formula	system	functional	remark	¹⁷O quadrupole coupling constant (C_Q) [MHz]
amorphous InGaZnO4 (cooled at 3 K/ps)	O atom (bonded to 2 Ga and 2 Zn; 3.27 Å from the defect) at an O vacancy holding one H (charge -1; as H on metal; the missing O was bonded to 2 In, 1 Ga and 1 Zn; nearest metals In at 1.3 Å, In at 2.1 Å, Ga at 2.3 Å, Zn at 2.7 Å and Ga at 3.4 Å)	LAK on r2SCAN geometries	such values missed their lab check; a learned potential made the glass; metals trap two of the electrons, and in HSE06 such forms are almost never as stable as charge +1	2.52